Simulation summary

DFT-HSE06 run on monoclinic Ga2O3, Cl-Li pair (ClO–LiGa), charge 0, spin 1/2, on the Ga site with 4 O at a mean 1.84 Å and the O site with 3 Ga at a mean 1.91 Å, about C1 symmetry, nucleus: Cl with 1 Li at 2.27 Å and 2 Ga at 2.33 to 2.35 Å, part of the defect, 3.01 Å from the atom with the most spin (remark: the isotropic part lacks core polarization; in a test radical the isotropic part was over 25% off the all-electron value) finished: Fermi contact term for ³⁵Cl = 1.95 MHz, ³⁵Cl dipolar hyperfine constant T (A∥ = a_iso + 2T) = 2.64 MHz
DD-PBE0 on HSE06 geometries run on monoclinic ZrO2 in P2_1/c, Cl-vacancy pair (ClO–VO), charge 0, spin 1/2, on the O site with 3 Zr at a mean 2.09 Å and the O site with 3 Zr at a mean 2.09 Å, about C1 symmetry, nucleus: Cl with 4 Zr at 2.42 to 3.11 Å and 2 O at 2.69 to 2.71 Å, part of the defect, 2.42 Å from the atom with the most spin (remark: the isotropic part lacks core polarization) finished: Fermi contact term for ³⁵Cl = -1.66 MHz, ³⁵Cl dipolar hyperfine constant T (A∥ = a_iso + 2T) = 1.59 MHz